First-principles data

PBEsol ΔSCF on r2SCAN+rVV10 geometries predicts that a surface Hf atom (bonded to 6 O, and to F of the adsorbate; 1.6 Å below the adsorbate-free surface's top heavy atom; one of 2 alike) beside intact adsorbed TaF5 on hydroxylated monoclinic HfO2(-111), with 2.3 terminal OH and 2.3 bridging OH per nm² (coverage 0.76 per nm²) (remark: its lab check passed, but had no case like this; partly dissociated, with a bond stretched by over 18%; its calibration, in a metal, may not carry over; a bond of the surface opens; less sure for a transition metal in a compound) has an E_B(Hf 4f7/2) (adsorbate-free surface E_vac = 0, calibrated to one experimental line) of 21.35 eV.